When the (012) surface of Ti4Ge3Si in P21/m is calculated with r2SCAN, the surface energy is 1.50 J/m².

We ran r2SCAN on the Dy2Ir2Sn (11-3) surface in #15 and found that its surface energy is 1.33 J/m².

We ran r2SCAN on the (11-1) surface of LuScTa2O8 in P2 and found that its surface energy is 1.17 J/m².

When the Pt6Si5 (100) surface in #11 is calculated with r2SCAN, the surface energy is 1.52 J/m².

When the Br8In6Sn (0001) surface in #148 is calculated with r2SCAN+rVV10, the surface energy is 0.14 J/m².

When the BeMgP4Si2 (102) surface in #82 is calculated with r2SCAN, the surface energy is 0.98 J/m².

We ran r2SCAN on the Mn2Pd9Tl (112) surface in #123 and found that its surface energy is 1.45 J/m².

When the (111) surface of LuTiTaO6 in P21/c is calculated with r2SCAN, the surface energy is 1.30 J/m².

When a (203)-oriented surface of In2TiO5 (indium titanate) in #62 is calculated with r2SCAN, the surface energy is 1.18 J/m².

When the CN2Ti3 (103) surface in #71 is calculated with r2SCAN, the surface energy is 1.62 J/m².

When the (100) surface of Pt3Ga in P4/mbm is calculated with r2SCAN, the surface energy is 1.92 J/m².

When the IrMgNd4 (331) surface in #216 is calculated with r2SCAN (remark: perhaps lowered by a distortion), the surface energy is 1.02 J/m².

We ran r2SCAN on the Mg2RhSr (041) surface in #63 and found that its surface energy is 0.74 J/m².

We ran r2SCAN on the O4V2Zn (311) surface in #227 and found that its surface energy is 1.56 J/m².

We ran r2SCAN+U on the (11-26) surface of MgFeTi(PO4)3 in R3c (remark: perhaps lowered by a distortion) and found that its surface energy is 0.82 J/m².

We ran r2SCAN on the Pd7Te3 (11-2) surface in #12 and found that its surface energy is 0.35 J/m².